formula	symmetry	method	remark	result
GdMgFeH6	F-43m, no. 216	r²SCAN	the magnetic order is undecided	maximum local magnetic moment 6.93 μ_B; volume magnetization μ0M 1.23 T; magnitude of the spin polarization at the Fermi level 100 %; energetic preference for ferromagnetism over the lowest-lying alternative ordering 2 meV per magnetic atom
Nb2TeI3	C2/m, no. 12	r2SCAN+rVV10	-	maximum local magnetic moment 0.83 μ_B; volume magnetization μ0M 0.00 T; energetic preference for ferromagnetism over the lowest-lying alternative ordering -35.2 meV per magnetic atom
barium monoferrite (BaFe2S4)	I4/m	r²SCAN	-	maximum local magnetic moment 3.16 μ_B; volume magnetization μ0M 0.00 T
YZrSe2	R-3m, no. 166	r²SCAN	-	maximum local magnetic moment 0.45 μ_B; volume magnetization μ0M 0.00 T; magnitude of the spin polarization at the Fermi level 0.0 %; energetic preference for ferromagnetism over the lowest-lying alternative ordering -8 meV per magnetic atom